Task: estimate the HSE06 with spin–orbit coupling result for holes in the valence band of Ba3V2S8 in R-3m, no. 166.
Answer: Seebeck coefficient at 300 K (doping 1e+18 per cm³) 515 μV/K, Seebeck coefficient at 300 K (doping 1e+19 per cm³) 317 μV/K, Seebeck coefficient at 300 K (doping 1e+20 per cm³) 126 μV/K and Seebeck coefficient at 300 K (doping 1e+21 per cm³) 72 μV/K

Q: What does r2SCAN give for SrAlSiN3 in P2_1, no. 4 (300 K)?
A: The median free path (heat carriers) is 240 nm, the median speed (heat carriers) is 4.3 km/s and the median lifetime (heat carriers) is 43 ps.

Q: What does r²SCAN+U and HSE06 give for NiCr3(PO4)4 in Pm, no. 6?
A: The elastic constant (C44) is 68.8 GPa, the elastic constant (C55) is 59.8 GPa, the elastic constant (C66) is 57.9 GPa, the elastic constant (C15) is 1.1 GPa, the elastic constant (C25) is -0.2 GPa and the elastic constant (C35) is 5.9 GPa.

Task: estimate the r²SCAN+U and HSE06 result for ZnFeSnF6 in C2, no. 5 (remark: signs depend on the cell's orientation).
Answer: piezoelectric stress coefficient (e34) 0.61 C/m² and piezoelectric stress coefficient (e36) -0.07 C/m²

Task: estimate the r²SCAN+rVV10 result for CuSbS3 in R-3, no. 148.
Answer: rms displacement at 298 K (Cu, c) 0.162 Å, rms displacement at 298 K (Cu, perpendicular to c) 0.097 Å, rms displacement at 298 K (Sb, c) 0.147 Å, rms displacement at 298 K (Sb, perpendicular to c) 0.077 Å, rms displacement at 298 K (S, c) 0.139 Å and rms displacement at 298 K (S, perpendicular to c) 0.090 Å

Q: What does r²SCAN+rVV10 give for ordered SrSe0.8S0.2 in I4/mmm, no. 139?
A: The isochoric specific heat at 298 K is 0.307 J/(g K).

Task: estimate the r2SCAN result for CaZn2WN4 in Pmn2_1, no. 31.
Answer: vibrational free energy (50 K) 67 meV/atom, vibrational free energy (100 K) 65 meV/atom, vibrational free energy (200 K) 54 meV/atom, vibrational free energy (298 K) 36 meV/atom, vibrational free energy (600 K) -55 meV/atom and vibrational free energy (1000 K) -231 meV/atom

Task: estimate the HSE06 result for SrV2O4 in Pmmn, no. 59.
Answer: electronic permittivity 4.09, refractive index 2.02, birefringence 0.277, reflectance below the gap 0.114 and electronic polarisability 10.9 Å³ per formula unit

Q: What does r2SCAN give for Rb3H6TeO6Cl3 in R-3c, no. 167 (remark: has imaginary modes)?
A: The most imaginary phonon frequency is -15 cm-1, the highest phonon frequency is 3443 cm-1 and the highest longitudinal phonon frequency at gamma is 3441 cm-1.

Task: estimate the HSE06 with spin–orbit coupling result for holes in the valence band of SrIr2P2 in P3_221, no. 154.
Answer: Seebeck coefficient at 900 K (doping 1e+18 per cm³) -59 μV/K, Seebeck coefficient at 900 K (doping 1e+19 per cm³) 21 μV/K, Seebeck coefficient at 900 K (doping 1e+20 per cm³) 290 μV/K and Seebeck coefficient at 900 K (doping 1e+21 per cm³) 156 μV/K

Task: estimate the HSE06 with spin–orbit coupling result for electrons in Mg3HgS4 in Pmn21.
Answer: Seebeck coefficient at 300 K (doping 1e+18 per cm³) -330 μV/K, Seebeck coefficient at 300 K (doping 1e+19 per cm³) -149 μV/K and Seebeck coefficient at 300 K (doping 1e+20 per cm³) -41 μV/K

Q: What does r2SCAN give for Ni3In2Se2 in R-3m, no. 166?
A: The highest phonon energy is 42 meV.